First-principles data

With rev-vdW-DF2, we obtain for SbS2ClF6 (Cm, No. 8) a net magnetization of 0.0 μ_B/atom.